First-principles data

| compound | symmetry | case | functional | remark | result |
|---|---|---|---|---|---|
| gaseous IrCp(CO)(CNMe) | - | name: carbonyl(cyclopentadienyl)(methyl isocyanide)iridium | binary-encounter-Bethe (BEB) theory on G0W0 levels//ωB97X-D3(BJ) | not checked against measurements | 50 eV total electron ionisation (EI) cross-section 28.8 Å²; 70 eV total electron ionisation (EI) cross-section 30.2 Å²; 100 eV total electron ionisation (EI) cross-section 29.4 Å²; 200 eV total electron ionisation (EI) cross-section 23.4 Å²; 500 eV total electron ionisation (EI) cross-section 13.8 Å²; 1000 eV total electron ionisation (EI) cross-section 8.38 Å² |
| 4H-silicon carbide | P6$_3$mc | Mg$_{Si}$-C$_{Si}$ pair, 4H, q = -2, C1 defect symmetry | RPBE at r2SCAN's lattice | - | average distance between the defect C atom and 2 neighboring C atoms 1.617 angstrom |